formula  space group  system  functional  remark  result
the reaction O2* → 2 O* on Si-terminated tetragonal MoSi2(112) precovered with 12.1 O per nm²  -  1.24 nm² cell  RPBE//rev-vdW-DF2  the surface itself rearranges; the layer rearranges into a higher form than its reference, and a lower one may exist; the layer has a lower arrangement that the search missed; may include a further rebuilding of the surface; the path may rise further; only an estimate, as no saddle converged  Ea,rev (from separately adsorbed products) 4.02 eV
surface decomposition of Cu(C₂H₄)* to Cu* + C₂H₄* over Cu(111)  -  -  r2SCAN+rVV10//rev-vdW-DF2  this method puts whole depositions too far uphill  ΔE_rxn (species adsorbed separately) 0.59 eV
monoclinic ZrO₂(1̄11), hydroxylated (4.5 bridging OH per nm²)  -  reaction O-H* + MoO2Cl2 → O-MoO2Cl* + HCl at a full inhibitor layer of butylphosphonic acid (bound by BuPO3H2 + OH* → PC4H10O3* + H2O; 4.5 per nm²), 1.33 nm² supercell  optB88-vdW//r2SCAN+rVV10  not checked against measurements; from a constrained structure, not a true saddle; the reference layer relaxed to a lower form  ETS relative to the separated reactants 2.95 eV; barrier height measured from the adsorbed state 3.60 eV; change in transition-state energy due to the inhibitor (inhibited − uninhibited, most favorable site on each) 4.81 eV
V_Si near the interface of Si₀.₇₅Ge₀.₂₅ grown pseudomorphically on Si(001)  -  site with 4 bonded Si neighbours, 0.7 Å into Si from interface 1  HISS  one site in one model; one charge is only metastable; a nearby site is lower; a lower state of another sort isn't counted; the same calculation in HSE06 missed its lab check  Fermi level position above the Si₀.₇₅Ge₀.₂₅ VBM where the stable charge state changes between +2 and +1 -0.13 eV
wurtzite AlN with Sc on 4.17% of the cation sites  -  stress-free, one quasi-random Al46Sc2N48 cell  hybrid DFT (HSE06)  -  cell parameter a 3.123 Å; cell length c 4.979 Å
hexagonal La₂O₃(0001) hydroxylated to 10.0 OH groups/nm²  -  surface O atom (bonded to 2 La, and to Hf of the adsorbate; 0.2 Å below the adsorbate-free surface's top heavy atom; one of 2 alike) beside the adsorbed product of the step O-H* + O-Hf(NMe2)3* → (O)2Hf(NMe2)2* + HNMe2 (earlier: Hf(NMe2)4 binds at O-H and loses NMe2 as HNMe2), θ = 0.83 nm⁻²  PBEsol ΔSCF on r2SCAN+rVV10 geometries  its lab check passed, but had no case like this; one of several forms of this termination; the surface is metastable, as it has a lower form; the substrate's O line converged slowly; the product may have lower forms; a little less sure, as it converged slowly  O 1s CLS relative to the substrate component 0.35 eV
the reaction CH2CHCHC* → CHCHCHC* + H* on Rh(211)  -  -  harmonic transition-state theory on r2SCAN+rVV10//rev-vdW-DF2  the same calculation in rev-vdW-DF2 missed its lab check on barriers; the slab's lower magnetic state isn't used  decadic logarithm of the forward rate coefficient in s⁻¹ at 200 °C 8.7; decadic logarithm of the forward rate coefficient in s⁻¹ at 300 °C 9.4; decadic logarithm of the forward rate coefficient in s⁻¹ at 400 °C 9.9; log10(k_rev/s⁻¹) at 300 °C, per site at unit coverages 7.2
polar orthorhombic (Pca21) Hf0.5Zr0.5O2 with Ce on 3.12% of the cation sites  -  stress-free, one quasi-random Zr16Hf15CeO64 cell  hybrid DFT (HSE06)  not checked against measurements  calculated band-gap energy (counting any defect levels) 4.15 eV
monoclinic HfO2  P21/c  As on O's site, threefold O site, charge -1, As relaxed off the site  DFT (r2SCAN)  -  interatomic distance from As to its 2nd nearest O among the neighbours of As and of its original site 2.98 Å; k_stretch(As–O) for the 2nd nearest O neighbouring As or its starting site 2.5 eV/Å²
Mo/o-Hf₀.₅Zr₀.₅O₂/Mo stack in short circuit ((001)-oriented Pca2_1 film, (110)-oriented metal)  -  8 cation planes thick, ordered alloy, bcc Mo strained to fit the film, abrupt single-domain model, polarization counted from cubic fluorite, with 1/6 O removed for each outermost cation at its top interface  PBEsol on r2SCAN+rVV10 geometries  not checked against measurements  ΔΦBn (mean of top and bottom interfaces, up minus down polarization) 0.02 eV; energy difference between polarization states (up minus down) -0.04 J/m^2
non-polar orthorhombic (Pbcn) HfO2 with Ba on 3.12% of the cation sites and compensating vacancies on 1.56% of the O sites  -  clamped to the polar phase's (001) plane at -1% biaxial strain, in its own lowest orientation, one quasi-random Hf31BaO63 cell  r2SCAN+rVV10  -  mean qB(Ba) 1.55 e; mean qB(Hf) 2.73 e; mean qB(O) -1.37 e
aqueous cleavage of the B-N bond of B(NH2)(OH)-NHB(NH2)2 (a cluster model of boron nitride) by OH⁻  -  with 3 extra explicit water molecules and 1 M etchant, via an associative route  ωB97M-V/SMD//B3LYP-D4  this method missed its lab check  ΔGPC relative to isolated reactants (T = 25 °C) -12.4 kJ mol⁻¹
the gas-phase dissociative ionization e⁻ + TiCl3(OEt) → TiCl3 + OEt⁺ (rearranged) + 2 e⁻  -  -  B2GP-PLYP-D3(BJ)//ωB97X-D3(BJ)  not checked against measurements  0 K thermochemical threshold energy 10.61 eV
α-In2Se3-type monolayer of Ga2S3 in its polar form  -  the polar form is taken with its fourfold metal below and sixfold above, doped by two symmetric gates, carriers at 300 K, atoms held fixed  DFT (LDA)  not checked against measurements; rough if the carriers fill a light pocket  EF − EV at p = 10×10¹³ cm⁻² -54 meV; EF − EV at p = 3×10¹³ cm⁻² 3 meV; EF − EV at p = 1×10¹³ cm⁻² 39 meV; Fermi energy measured from the conduction band edge at a sheet electron density of 1×10¹³ cm⁻² -15 meV; Fermi energy measured from the conduction band edge at a sheet electron density of 3×10¹³ cm⁻² 30 meV
CH3NC adsorbed on Mo(111)  -  -  rev-vdW-DF2  -  Bader charge on the adsorbate (net) -1.32 e; ΔΦ_ads at an area of 1.2 nm² per adsorbate -0.27 eV; highest-frequency harmonic mode of the adsorbate 3019 1/cm
bare Ru(0001)  -  reaction Ru(tmm)(CO)3 → C7H5O3Ru* + H* (by C-H scission; Ru(tmm)(CO)3 = tricarbonyl(trimethylenemethane)ruthenium) at a full inhibitor layer of butylamine (bound by BuNH2 → C4H10N* + ½ H2; 2.5 per nm²), 1.57 nm² cell  rev-vdW-DF2//r2SCAN+rVV10  not checked against measurements; the inhibitors move aside, over an unknown barrier  ETS relative to the separated reactants -0.01 eV; barrier height measured from the adsorbed state 0.53 eV; change in transition-state energy due to the inhibitor (inhibited − uninhibited, most favorable site on each) 3.03 eV; energy of the adsorbed products relative to the separated reactants -0.39 eV
the reaction W(C2H5)F2* → W(C2H5)F* + F* on W(110)  -  -  harmonic transition-state theory on r2SCAN+rVV10//rev-vdW-DF2  the same calculation in rev-vdW-DF2 missed its lab check on barriers  decadic logarithm of the forward rate coefficient in s⁻¹ at 200 °C 9.6; decadic logarithm of the forward rate coefficient in s⁻¹ at 300 °C 10.3; decadic logarithm of the forward rate coefficient in s⁻¹ at 400 °C 10.8; log10(k_rev/s⁻¹) at 300 °C, per site at unit coverages 8.8
gas-phase dissociation SiH3(NsBu2) → SiH3 + NsBu2  -  -  r2SCAN-D4//ωB97X-D3(BJ)  not checked against measurements  bond dissociation energy at 0 K 3.31 eV
aqueous-phase [Cr(NH₃)(H₂O)₅]3+  -  octahedral quartet, three unpaired electrons  B3LYP-D4/C-PCM with no outer waters  -  d(Cr–NH3) 2.041 Å; shortest bond distance between chromium and an aqua ligand 2.000 Å; longest Cr–OH2 bond length 2.026 Å
rutile (TiO₂)  -  Ti-site Pd (Pd_Ti), under the most favourable growth conditions for the dopant, Δμ_Pd = -0.08 eV and Δμ_Ti = -7.76 eV relative to the elemental phases  r2SCAN with HSE06 band edges  a lower state may be missing; not checked against measurements  defect formation energy at the valence band maximum (q = -3) 8.15 eV; defect formation energy at the valence band maximum (q = -4) 11.21 eV
monoclinic Ga1 In1 O4 Zn1  P2/m, #10  Ga-site Au (Au_Ga), ordered-cation model, ground-state structure for each q  hybrid DFT (HSE06)  not checked against measurements  (0/-) charge transition level above the VBM 2.53 eV; pressure coefficient of the (0/-1) charge transition level with respect to the valence band edge 11 meV/GPa; pressure dependence of the (0/-1) level depth below EC, d(EC − ET)/dP 12 meV/GPa
β-Si3N4(0001) with 6.0 NH2 and 6.0 NH per nm²  -  etch step (*N)2Si(OH)2 + H2O(g) → (*N)Si(OH)3 + *NH (H2O breaking the Si-N back bond; once the site has reacted with 1 H2O; the site also has a dative bond to *NH2), 1.50 nm² cell  r2SCAN+rVV10  this method missed its lab check on barriers; a higher saddle may lie on the way; a lower path may exist; other bonds change too  Ea,rev 2.00 eV
the aqueous reaction CH3COOH + Ge(OH)3(OSiH3) → Ge(OH)3(OC(O)(CH3)) + SiH3(OH)  -  undissociated molecules at 1 mol/L in pure water, no explicit solvent  DLPNO-CCSD(T)/CBS//B3LYP-D4 plus ωB97M-V/SMD solvation  checked against only a few measurements  ΔG of reaction (25 °C) 14.3 kJ mol⁻¹
hexagonal Bi1 Pd1  P6₃/mmc, #194  r2SCAN-optimized geometry  PBEsol + Boltzmann transport with a constant relaxation time  the same calculation in r2SCAN missed its lab check on Hall coefficients for a constant mean free path  weak-field ordinary Hall coefficient at 295 K with the magnetic field along the a axis -0.859 ×10⁻¹⁰ m³/C; ordinary weak-field Hall coefficient at 295 K with the field along the c axis (negative for electron-like carriers) -1.71 ×10⁻¹⁰ m³/C; directional mean of the ordinary Hall coefficient for ωcτ ≪ 1 at 295 K (RH < 0 for electrons) -1.14 ×10⁻¹⁰ m³/C